Simulation summary

formula	space group	system	functional	result
BaZnO2	Cmcm	+3% biaxial strain in the (010) plane, other dimensions held	PET-OMAD-S (machine-learned potential)	strain-induced change in total energy 16.59 meV atom⁻¹; average in-plane stress (tensile positive) 5.476 GPa
beta-GaSe	-	+0.75% uniaxial strain along [1-100]	LDA	strain-induced change in total energy 0.318 meV atom⁻¹; uniaxial stress σ (positive in tension) 0.685 GPa